Computed values

| compound | symmetry | method | mean interband ε2 from 800 to 2500 nm |
|---|---|---|---|
| ScSb2 | Pnma | r²SCAN | 29 |